Simulation summary

Q: What does HSE06 with spin–orbit coupling give for electron transport in BaGa2Se2S2 (Cccm)?
A: The Seebeck coefficient S at T = 900 K and doping concentration 1e+18 cm⁻³ is -547 uV/K, the Seebeck coefficient S at T = 900 K and doping concentration 1e+19 cm⁻³ is -352 uV/K, the Seebeck coefficient S at T = 900 K and doping concentration 1e+20 cm⁻³ is -180 uV/K and the Seebeck coefficient S at T = 900 K and doping concentration 1e+21 cm⁻³ is -74 uV/K.

Task: estimate the r²SCAN with spin–orbit coupling result for holes in the valence band of CaCuAs (P63/mmc) (remark: The undoped crystal's own electrons and holes change the coefficient by 10 μV/K or more up to 10¹⁹ per cm³ at 300 K, up to 10¹⁹ at 600 K and up to 10²⁰ at 900 K, and the second set's often at heavier doping and lower temperature too. Those values hang on the gap, and on giving electrons and holes the same relaxation time. r2SCAN usually makes a gap too narrow. HSE06 gives these bands a gap of 0.48 eV).
Answer: Seebeck coefficient S at T = 900 K and doping concentration 1e+18 cm⁻³ 48 uV/K, Seebeck coefficient S at T = 900 K and doping concentration 1e+19 cm⁻³ 59 uV/K and Seebeck coefficient S at T = 900 K and doping concentration 1e+20 cm⁻³ 109 uV/K

Q: What does HSE06 with spin–orbit coupling give for electrons in AuGa5Te8 (C2)?
A: The Seebeck coefficient S at T = 900 K and doping concentration 1e+18 cm⁻³ is -226 uV/K, the Seebeck coefficient S at T = 900 K and doping concentration 1e+19 cm⁻³ is -285 uV/K and the Seebeck coefficient S at T = 900 K and doping concentration 1e+20 cm⁻³ is -142 uV/K.

Task: estimate the HSE06 with spin–orbit coupling result for holes in the valence band of ZnSc2S4 thiospinel.
Answer: Seebeck coefficient S at T = 900 K and doping concentration 1e+18 cm⁻³ 702 uV/K, Seebeck coefficient S at T = 900 K and doping concentration 1e+19 cm⁻³ 504 uV/K, Seebeck coefficient S at T = 900 K and doping concentration 1e+20 cm⁻³ 310 uV/K and Seebeck coefficient S at T = 900 K and doping concentration 1e+21 cm⁻³ 136 uV/K

Task: estimate the HSE06 with spin–orbit coupling result for electron transport in InGeO3 (C2/c).
Answer: Seebeck coefficient S at T = 900 K and doping concentration 1e+18 cm⁻³ -754 uV/K, Seebeck coefficient S at T = 900 K and doping concentration 1e+19 cm⁻³ -555 uV/K, Seebeck coefficient S at T = 900 K and doping concentration 1e+20 cm⁻³ -358 uV/K and Seebeck coefficient S at T = 900 K and doping concentration 1e+21 cm⁻³ -163 uV/K

Task: estimate the r²SCAN with spin–orbit coupling result for holes in the valence band of La2(CN2)NCl (Cmmm).
Answer: Seebeck coefficient S at T = 900 K and doping concentration 1e+18 cm⁻³ 696 uV/K, Seebeck coefficient S at T = 900 K and doping concentration 1e+19 cm⁻³ 497 uV/K, Seebeck coefficient S at T = 900 K and doping concentration 1e+20 cm⁻³ 300 uV/K and Seebeck coefficient S at T = 900 K and doping concentration 1e+21 cm⁻³ 105 uV/K

Task: estimate the HSE06 with spin–orbit coupling result for holes in the valence band of RbLi2(NH2)3 (Cmcm).
Answer: Seebeck coefficient S at T = 900 K and doping concentration 1e+18 cm⁻³ 754 uV/K, Seebeck coefficient S at T = 900 K and doping concentration 1e+19 cm⁻³ 556 uV/K, Seebeck coefficient S at T = 900 K and doping concentration 1e+20 cm⁻³ 358 uV/K and Seebeck coefficient S at T = 900 K and doping concentration 1e+21 cm⁻³ 162 uV/K

Task: estimate the HSE06 with spin–orbit coupling result for holes in reidite (ZrSiO4) (I41/a).
Answer: Seebeck coefficient S at T = 900 K and doping concentration 1e+18 cm⁻³ 847 uV/K, Seebeck coefficient S at T = 900 K and doping concentration 1e+19 cm⁻³ 649 uV/K, Seebeck coefficient S at T = 900 K and doping concentration 1e+20 cm⁻³ 450 uV/K and Seebeck coefficient S at T = 900 K and doping concentration 1e+21 cm⁻³ 256 uV/K

Task: estimate the r²SCAN with spin–orbit coupling result for electrons in RbYTe2 (P63/mmc).
Answer: Seebeck coefficient S at T = 900 K and doping concentration 1e+18 cm⁻³ -681 uV/K, Seebeck coefficient S at T = 900 K and doping concentration 1e+19 cm⁻³ -484 uV/K, Seebeck coefficient S at T = 900 K and doping concentration 1e+20 cm⁻³ -289 uV/K and Seebeck coefficient S at T = 900 K and doping concentration 1e+21 cm⁻³ -120 uV/K

Q: What does HSE06 with spin–orbit coupling give for holes in Mg3HfTi2N6 (C2/m)?
A: The Seebeck coefficient S at T = 900 K and doping concentration 1e+18 cm⁻³ is 690 uV/K, the Seebeck coefficient S at T = 900 K and doping concentration 1e+19 cm⁻³ is 493 uV/K, the Seebeck coefficient S at T = 900 K and doping concentration 1e+20 cm⁻³ is 302 uV/K and the Seebeck coefficient S at T = 900 K and doping concentration 1e+21 cm⁻³ is 149 uV/K.

Task: estimate the HSE06 with spin–orbit coupling result for electrons in KMgH9C2O10 (P-1).
Answer: Seebeck coefficient S at T = 900 K and doping concentration 1e+18 cm⁻³ -569 uV/K, Seebeck coefficient S at T = 900 K and doping concentration 1e+19 cm⁻³ -372 uV/K and Seebeck coefficient S at T = 900 K and doping concentration 1e+20 cm⁻³ -185 uV/K

Task: estimate the HSE06 with spin–orbit coupling result for holes in the valence band of orthorhombic thallium bromide.
Answer: Seebeck coefficient S at T = 900 K and doping concentration 1e+18 cm⁻³ 622 uV/K, Seebeck coefficient S at T = 900 K and doping concentration 1e+19 cm⁻³ 425 uV/K, Seebeck coefficient S at T = 900 K and doping concentration 1e+20 cm⁻³ 240 uV/K and Seebeck coefficient S at T = 900 K and doping concentration 1e+21 cm⁻³ 115 uV/K

Q: What does r²SCAN with spin–orbit coupling give for holes in MgTiN2 (R-3m) (remark: The undoped crystal's own electrons and holes change the coefficient by 10 μV/K or more up to 10¹⁸ per cm³ at 600 K and up to 10¹⁹ at 900 K, and the second set's often at heavier doping and lower temperature too. Those values hang on the gap, and on giving electrons and holes the same relaxation time. r2SCAN usually makes a gap too narrow. HSE06 gives these bands a gap of 1.27 eV)?
A: The Seebeck coefficient S at T = 900 K and doping concentration 1e+18 cm⁻³ is 36 uV/K, the Seebeck coefficient S at T = 900 K and doping concentration 1e+19 cm⁻³ is 370 uV/K, the Seebeck coefficient S at T = 900 K and doping concentration 1e+20 cm⁻³ is 286 uV/K and the Seebeck coefficient S at T = 900 K and doping concentration 1e+21 cm⁻³ is 141 uV/K.

Q: What does HSE06 with spin–orbit coupling give for holes in Ba2SnTe3 (C2/c)?
A: The Seebeck coefficient S at T = 900 K and doping concentration 1e+18 cm⁻³ is 765 uV/K, the Seebeck coefficient S at T = 900 K and doping concentration 1e+19 cm⁻³ is 567 uV/K, the Seebeck coefficient S at T = 900 K and doping concentration 1e+20 cm⁻³ is 368 uV/K and the Seebeck coefficient S at T = 900 K and doping concentration 1e+21 cm⁻³ is 166 uV/K.

Q: What does r²SCAN with spin–orbit coupling give for electron transport in aluminum selenide (Cc)?
A: The Seebeck coefficient S at T = 900 K and doping concentration 1e+18 cm⁻³ is -621 uV/K, the Seebeck coefficient S at T = 900 K and doping concentration 1e+19 cm⁻³ is -428 uV/K, the Seebeck coefficient S at T = 900 K and doping concentration 1e+20 cm⁻³ is -262 uV/K and the Seebeck coefficient S at T = 900 K and doping concentration 1e+21 cm⁻³ is -121 uV/K.

Task: estimate the HSE06 with spin–orbit coupling result for electrons in TlLuS2 (R-3m).
Answer: Seebeck coefficient S at T = 900 K and doping concentration 1e+18 cm⁻³ -697 uV/K, Seebeck coefficient S at T = 900 K and doping concentration 1e+19 cm⁻³ -499 uV/K, Seebeck coefficient S at T = 900 K and doping concentration 1e+20 cm⁻³ -303 uV/K and Seebeck coefficient S at T = 900 K and doping concentration 1e+21 cm⁻³ -126 uV/K